Simulation summary

formula & space group & functional & remark & result & measured \\
\hline
YCrO4 & I4122 & r2SCAN+U and HSE06 & - & static εr 13.6 & - \\
ordered Hg0.5Zn0.5O & R-3m & DFT (r2SCAN) & - & dν/dP of the highest-wavenumber mode 5.0 cm-1/GPa; mode Grüneisen parameter γ(ω_max) 0.81; minimum mode Grüneisen parameter γ_min (ω ≥ 50 cm-1) 0.7; bulk modulus B 107 GPa & - \\
ordered CuGaTe1.5Se0.5 & C2 & r2SCAN+rVV10 & - & volume per atom 25.5 Å3/atom & - \\
Mg(NO3)2·2H2O & P21/c & r2SCAN+rVV10 & - & root-mean-square displacement of magnesium atoms along a at 298 K 0.098 Å; root-mean-square displacement of magnesium atoms along b at 298 K 0.114 Å; 298 K rms displacement ⟨u_c²⟩^(1/2) of magnesium atoms 0.105 Å; root-mean-square displacement of nitrogen atoms along a at 298 K 0.111 Å; root-mean-square displacement of nitrogen atoms along b at 298 K 0.114 Å; 298 K rms displacement ⟨u_c²⟩^(1/2) of nitrogen atoms 0.105 Å & - \\
MgS & P63mc & DFT (r2SCAN) & - & frequency of the most intense IR-active phonon 338 cm^-1; intensity of the strongest infrared line 408 km/mol; sum of infrared (IR) band intensities 760 km/mol; highest longitudinal-optic (LO) polar mode frequency 434 cm^-1 & MgS (NaCl type, Fm-3m): zone-centre LO phonon 430 cm⁻¹ \\
Pr4O4(PO4)Cl & Pmn21 & DFT (r2SCAN) & - & Pr-projected ⟨ωph⟩ 145 cm^-1; P-projected ⟨ωph⟩ 636 cm^-1; O-projected ⟨ωph⟩ 445 cm^-1; Cl-projected ⟨ωph⟩ 101 cm^-1 & - \\
V5Se4 & C2/m & DFT (r2SCAN) & - & Δa/a (%) per 1% ΔV/V 0.39; percentage b-axis strain at 1% volumetric strain 0.25; percentage change in lattice constant c for a volume change of 1% 0.47 & - \\
Rh2TeO6 & P42/mnm & DFT (r2SCAN) & has imaginary modes & most negative phonon frequency -124 cm^-1 & - \\